Simulation summary

crystal	space group	system	method	remark	result
Hf2PtNiSi2	R3m	(11-20) face, 4.2 Å thick	r²SCAN+rVV10	-	electron affinity (EA) 3.9 eV
Cs2CdSnCl6	Fm-3m	bromine incorporated on the chlorine sublattice (BrCl), sublattice concentration 1/18	r²SCAN	-	unit-cell edge length a 10.86 Å; mean dopant–neighbour distance over the 2 closest atoms 2.831 Å; volumetric strain based on volume per atom 0.878 %
K2Cd2STe2	C2/m	neutral native tellurium interstitial (Te_i), cell size N_atoms = 28	HSE	-	largest atomic shift in the host crystal 0.993 Å
MnB2TiO6	R-3	-	MACE-MPA-0 (machine-learned potential)	-	bulk modulus B_0 140 GPa
KCl2	C2/m	(010) face, 4.3 Å thick	r²SCAN	-	IP 6.6 eV
Zn3Se2Te	P63mc	(10-10) face, 3.5 Å thick	r²SCAN	-	electron affinity (EA) 3.2 eV
Zn2SnSiN4	I-4	bismuth incorporated on the tin sublattice (BiSn), sublattice concentration 1/5	r²SCAN	-	energy of substitution 2.9 eV
Ta2WVS8	Pmm2	-	DFT-LDA	-	density of electronic states g(E) within roughly 0.4 eV on either side of the Fermi level 0.591 states/eV per atom; largest local magnetic moment (spin contribution) 0.000 Bohr magnetons
VP2O7	P1	neutral vanadium on the phosphorus site, supercell size: 40 atoms, reference: pure elements	GGA-PBEsol	doubtful: it relaxed to a cell whose proportions differ from the given one's by over 8%	formation enthalpy -0.4 eV
Ga6Te5Se	Cm	freestanding sheet, 2L	DFT-LDA	doubtful	electron affinity (EA) 4.0 eV
Al4Te4BrClI2	P1	-	r²SCAN+D3(BJ)	-	mean atomic volume 35 Å^3/atom
PtAl3	Pnma	(010) face, 11.5 Å thick	HSE12s	doubtful: it includes the strain energy of another functional's geometry	specific surface energy 1.6 J/m2
BaPdTe	P63/mmc	Sr substituting for Ba, 1 in 8	vdW-DF2	-	computed electronic gap between occupied and empty levels 0.000 eV
15R-SiC	-	tin incorporated on the silicon sublattice (SnSi) (site 3 of 5), sublattice concentration 1/20	HSE	-	energy of substitution 3.3 eV
PtPdNi4	F-43m	neutral missing nickel atom (VNi), cell size N_atoms = 24	HSE	doubtful: the run may have ended in a false, metastable or unconverged electronic or spin state	density of electronic states g(E) within roughly 0.4 eV on either side of the Fermi level 0.316 states/eV per atom; spin polarization near the Fermi level -33.90 %; net magnetic moment of the simulation cell (spin only) 15.61 Bohr magnetons; largest local magnetic moment (spin contribution) 1.104 Bohr magnetons
L12 Pt3Ag	Pm-3m	arsenic incorporated on the silver sublattice (AsAg), sublattice concentration 1/8	GGA-PBEsol	-	energy of substitution -0.3 eV